DFT results

At the r²SCAN+rVV10 level, rhombohedral Sn$_2$SSe (R3m) shows a lattice parameter a of 3.948 Å and a cell length c of 24.78 Å. At the r²SCAN level, Y3CuGa2Al3 (P-62m) shows a lattice parameter a of 6.947 Å, a cell length c of 4.252 Å, a calculated density of 5.145 g cm⁻³, an average nearest-neighbor distance ⟨d$_{NN}$⟩ of 2.747 Å and a minimum interatomic distance of 2.677 Å. At the PBEsol level, B at the C position (BC) in cubic Ti$_2$C (with 25% boron) shows a lattice parameter a of 8.609 Å, an average of the 6 shortest interatomic distances from the doping site of 2.147 Å and a relative variation of the volume per atom of 2.117 %. According to r²SCAN, P substituting for C (site 4 of 5) in Nb4W2C5 (C2) (1 in 15) has a lattice parameter a of 5.487 Å, a lattice parameter b of 9.532 Å, a cell length c of 5.424 Å, an average of the 6 shortest interatomic distances from the doping site of 2.386 Å and a relative variation of the volume per atom of 2.649 %. According to r²SCAN, rhombohedral Y$_5$Sc$_3$As$_8$ (R$\bar{3}$m) has a lattice parameter a of 8.068 Å and a cell length c of 19.74 Å. According to r²SCAN+D3(BJ), Sb at the S position (SbS) in rhombohedral Ga$_2$SeS (R3m) (1/7 substitution) has a lattice parameter a of 3.719 Å, a cell length c of 23.39 Å, an average of the 3 shortest interatomic distances from the doping site of 2.589 Å and a relative variation of the volume per atom of 1.702 %. At the r²SCAN level, Au substituting for Cu in NiCu2Al3 (P4/mmm) (1 in 8) shows a lattice parameter a of 2.936 Å, a cell length c of 8.876 Å, an average of the 8 shortest interatomic distances from the doping site of 2.643 Å and a relative variation of the volume per atom of 2.256 %. At the r²SCAN level, Ru2ZnO6 (P42/mnm) shows a lattice parameter a of 4.537 Å, a cell length c of 9.155 Å, a calculated density of 6.407 g cm⁻³, an average nearest-neighbor distance ⟨d$_{NN}$⟩ of 1.919 Å and a minimum interatomic distance of 1.890 Å. According to r²SCAN, Ga substituting for Zn in ZnIn3AsTe4 (P1) (1 in 4) has a lattice parameter a of 6.217 Å, a lattice parameter b of 7.584 Å, a cell length c of 7.610 Å, an average of the 4 shortest interatomic distances from the doping site of 2.636 Å and a relative variation of the volume per atom of 0.811 %. According to r²SCAN, Hg at the Ag position (HgAg) (5-fold site) in triclinic Ag$_2$Mo$_2$O$_7$ (P$\bar{1}$) (1/8 substitution) has a lattice parameter a of 6.024 Å, a lattice parameter b of 7.383 Å, a cell length c of 7.711 Å and a relative variation of the volume per atom of 1.344 %. At the r²SCAN level, Zn at the Al position (ZnAl) in trigonal Co$_2$AlSi$_2$ (P$\bar{3}$m1) (1/9 substitution) shows a lattice parameter a of 3.895 Å, a cell length c of 4.583 Å, an average of the 6 shortest interatomic distances from the doping site of 2.378 Å and a relative variation of the volume per atom of 0.050 %. According to r²SCAN, Sn at the Nb position (SnNb) in monoclinic Ba$_2$LaNbO$_6$ (C2/m) (with 25% tin) has a lattice parameter a of 10.56 Å, a lattice parameter b of 6.100 Å, a cell length c of 6.176 Å, an average of the 6 shortest interatomic distances from the doping site of 2.071 Å and a relative variation of the volume per atom of 0.530 %. At the r²SCAN level, Ru substituting for Ir in HfIrAl2 (Cmcm) (1 in 8) shows a lattice parameter a of 4.136 Å, a lattice parameter b of 9.575 Å, a cell length c of 6.778 Å, an average of the 9 shortest interatomic distances from the doping site of 2.633 Å and a relative variation of the volume per atom of 0.011 %. At the PBEsol level, Pt at the Cu position (PtCu) in trigonal CoCuAl (P3m1) (with 11.1% platinum) shows a lattice parameter a of 2.639 Å, a cell length c of 6.011 Å, an average of the 12 shortest interatomic distances from the doping site of 2.623 Å and a relative variation of the volume per atom of 1.212 %. At the r²SCAN level, Ir substituting for Co in Co2NiGa3 (P4/mmm) (1 in 8) shows a lattice parameter a of 2.804 Å, a cell length c of 9.073 Å, an average of the 14 shortest interatomic distances from the doping site of 2.686 Å and a relative variation of the volume per atom of 1.929 %. At the HSE06 level, Ta substituting for Ca in K2NiF4-type Ca2SiO4 (I4/mmm) (1 in 10) shows a lattice parameter a of 3.549 Å, a cell length c of 11.73 Å, an average of the 9 shortest interatomic distances from the doping site of 2.514 Å and a relative variation of the volume per atom of -0.094 %.